Formula	Symmetry	Case	Theory	Calculated bandgap [eV]
lanthanum tin oxide (La2SnO)	-	(001)-oriented film, about 9 Å thick (on the ordered crystal's own axes), with Lu for the outermost La	HISS	0.00
sodium cyanide (NaCN)	No. 62	-	DD-r2SCANH	11.46
intermetallic AuAg3In	No. 160	-	r2SCAN+SOC	0.00
intermetallic LaAu2GaSn	No. 129	-	HISS+SOC	0.00
intermetallic WRu4Al3	No. 139	(100) surface, 6.4 Å film	HSE06 hybrid DFT	0.00
potassium gadolinium palladium oxide (KGdPdO3)	No. 12	(100) surface, 18.8 Å film	r2SCAN meta-GGA	0.94
intermetallic NiPtCu12	No. 2	-	HSE12s	0.00
intermetallic Sc2ZrIn	-	(100)-oriented film, about 13 Å thick ({110} on the underlying tetragonal axes), with Ti for the outermost Sc	HISS	0.00